[DFT (PBEsol)] SnTe5 (P2/m), (100) slab, film thickness 16.4 Å: work function φ = 4.98 eV
[HISS] PtAu (P4/nmm): density of states within about 0.4 eV of the Fermi energy = 0.460 states/eV per atom
[DFT-LDA] Y6AsN2S2 (C2/m), (110) surface, 10.6 Å film: work function φ = 2.98 eV
[HISS] LiBa2CuP2 (P-6m2), (11-20) slab, film thickness 10.7 Å: IP = 3.47 eV
[HSE06 hybrid DFT] Ta3As (I-4), (100) slab, film thickness 12.9 Å: density of states within about 0.2 eV of the Fermi energy = 0.456 states/eV per atom
[HSE06 hybrid DFT] In2GaP2As (Pm): calculated largest gap near EF = 1.137 eV, calculated HOMO-LUMO gap = 1.137 eV
[HSE06+D3(BJ)] MoVS3Te (P-6m2), neutral S-on-Te antisite (S_{Te}), 36-atom simulation cell, with respect to the elemental phases (remark: doubtful: it includes the strain energy of another functional's geometry): formation energy = -1.26 eV
[HSE06 hybrid DFT] W2Mo5 (I4/mmm), neutral vacancy on the Mo sublattice (V_{Mo}) (next to 8 W), 35 atoms/cell: density of states within about 0.4 eV of the Fermi energy = 0.451 states/eV per atom
[r2SCAN meta-GGA] Hg4Zn3Te7 (Cm), In atom occupying a Hg lattice site (In_{Hg}) (site 4 of 4), site fraction 1/12: length of lattice vector a = 7.779 Å, length of lattice vector b = 4.525 Å, c lattice constant = 26.10 Å, mean dopant-site bond length (CN = 4) = 2.828 Å, per-atom volume change ΔV/V0 = 0.729 %
[rev-vdW-DF2] HfW2O8 (P-3m1), sheet, 2 layers: electron affinity = 5.39 eV
[HSEsol] AgCu2Al4 (I4mm), (100) slab, film thickness 4.1 Å: calculated VBM–CBM gap = 0.00 eV
[GW (G₀W₀@HSE06)] InBiS2 (Cm): calculated VBM–CBM gap = 1.04 eV
[r2SCAN meta-GGA] Zn2TiO4 (P4322), Ag substituting for Zn (6-fold site), 1 in 8: substitutional energy = 3.79 eV
[PBEsol+D3(BJ)] In5Ga2P5As2 (Imm2), Si atom occupying an As lattice site (Si_{As}) (next to 4 In), site fraction 1/4 (remark: doubtful: it includes the strain energy of another functional's geometry): substitutional energy = 1.36 eV
[DFT (PBEsol)] Ta3Co8Sn (R3m): formation energy per atom = -0.20 eV/atom
[HSE06 hybrid DFT] FeNi5 (Cmmm), (010) slab, film thickness 20.8 Å: density of states within about 0.2 eV of the Fermi energy = 0.270 states/eV per atom, spin polarization around the Fermi energy = -12.14 %, maximum site-projected spin moment = 3.462 μB